Compound & Space group & Case & Method & Semi-local DFT electron affinity (EA) [eV] & E_vac − E_VBM (semilocal DFT) [eV] \\
\hline
orthorhombic LaAsTe & Pnma & (1 1 1) face & r2SCAN+rVV10 & 3.92 & 4.15 \\